Simulation summary

DFT-r2SCAN predicts that the Pd-Ag-Ga compound Pd6Ag3Ga in P2_1/m, no. 11 has a Pd 4d electron count per atom (filled states) of 9.4, a Pd 4d-band center vs. EF (occupied states) of -2.33 eV, an Ag 4d electron count per atom (filled states) of 9.8, an Ag 4d-band center vs. EF (occupied states) of -4.24 eV, a Ga 4s electron count per atom (filled states) of 1.1 and a Ga 4s-band center vs. EF (occupied states) of -6.98 eV.

DFT-r2SCAN predicts that the Sc-Ru-Al compound ScRuAl4 in Pmma, no. 51 has a Sc 3d electron count per atom (filled states) of 1.8, a Sc 3d-band center vs. EF (occupied states) of -1.86 eV, a Ru 4d electron count per atom (filled states) of 7.8, a Ru 4d-band center vs. EF (occupied states) of -2.63 eV, an Al 3p electron count per atom (filled states) of 2.2 and an Al 3p-band center vs. EF (occupied states) of -3.44 eV.

DFT-r2SCAN gives La3Cu4Au2 in C2/m an Au 5d electron count per atom (filled states) of 9.6 and an Au 5d-band center vs. EF (occupied states) of -5.19 eV.

DFT-r2SCAN predicts that the Ba-In-Al compound Ba3In2Al3 in P6_3/mmc, no. 194 has an Al 3p electron count per atom (filled states) of 2.5 and an Al 3p-band center vs. EF (occupied states) of -2.36 eV.